Computed values

MACE-MPA-0+D3(BJ) (machine-learned potential) run on cubic barium silicide, Ga at the Si position, substituted fraction x = 1/16 finished: substitution energy E_sub = -0.15 eV
PBEsol run on sinoite (disilicon dinitride oxide), H at the O position, substituted fraction x = 1/12 finished: substitution energy E_sub = 6.62 eV
PET-OMat-S (machine-learned potential) run on Cr2NbMoN4 in #156, C at the N position (next to 3 Cr and 3 Nb), substituted fraction x = 1/16 finished: substitution energy E_sub = 1.06 eV
PET-OMat-S (machine-learned potential) run on Ti2VIr2CoAl2 in #115, Zn at the Al position, substituted fraction x = 1/8 finished: substitution energy E_sub = 1.14 eV
AM05 run on Hf5Te4 in #87, Re at the Hf position (12-fold site), substituted fraction x = 1/15 (remark: doubtful: it includes the strain energy of another functional's geometry) finished: substitution energy E_sub = 1.11 eV
r²SCAN+rVV10 run on elpasolite-type K2LiFeF6, Cl at the F position, substituted fraction x = 1/24 finished: substitution energy E_sub = 2.78 eV
r²SCAN+D3(BJ)-ATM run on NbMo3Se6Te2 in #1, P at the Se position (site 1 of 6), substituted fraction x = 1/12 (remark: doubtful: it includes the strain energy of another functional's geometry) finished: substitution energy E_sub = 1.18 eV
PBEsol run on Mg3N2 (trimagnesium dinitride) in #194, S at the N position (5-fold site), substituted fraction x = 1/28 finished: substitution energy E_sub = 1.07 eV
OFR2 run on ZrP in R3m, As substituting for P (site 2 of 2), 1 in 14 (remark: doubtful: it includes the strain energy of another functional's geometry) finished: substitution energy E_sub = 0.68 eV
PBEsol run on AgAs2 in #14, Cd at the Ag position, substituted fraction x = 1/8 finished: substitution energy E_sub = 0.12 eV
PBEsol run on MoP (molybdenum monophosphide) in #156, La at the Mo position, substituted fraction x = 1/18 (remark: doubtful) finished: substitution energy E_sub = 2.65 eV
r2SCAN run on Co13Ga3 in #38, Al at the Ga position (next to 11 Co and 1 Ga), substituted fraction x = 1/6 (remark: doubtful: it includes the strain energy of another functional's geometry) finished: substitution energy E_sub = -0.50 eV
r2SCAN run on Y3NiIn2Ga3 in #157, Zn at the Ga position, substituted fraction x = 1/9 finished: substitution energy E_sub = 0.27 eV
r²SCAN+SOC run on SnSi5C3Ge3 in #25, As at the C position (site 1 of 3), substituted fraction x = 1/12 (remark: doubtful: it includes the strain energy of another functional's geometry) finished: substitution energy E_sub = -0.39 eV
rev-vdW-DF2 run on NbW3S3Se5 in #6, As at the S position (site 2 of 3), substituted fraction x = 1/6 finished: substitution energy E_sub = 2.20 eV
BEEF-vdW run on LuBi2O4At in #123, Mg at the Bi position, substituted fraction x = 1/8 (remark: doubtful: it includes the strain energy of another functional's geometry) finished: substitution energy E_sub = -1.67 eV